Calculated properties

DFT (PBEsol) run on NbV3O8 (space group P2/m), +3.6% shear strain between [100] and [010] finished: mean distance to the nearest neighbour = 1.905 Å, shortest distance from O to its first shell of neighbours = 1.828 Å, longest distance from O to its first shell of neighbours = 2.089 Å
DFT (PBE) run on RbO4I (space group F-43m), at 6 GPa (remark: doubtful) finished: mean distance to the nearest neighbour = 2.053 Å